{"formula": "Ga4AlSb5", "sg": "Imm2", "case": "(100) surface, 6.5 Å film", "xc": "r²SCAN", "ionization potential (IP) [eV]": 4.87}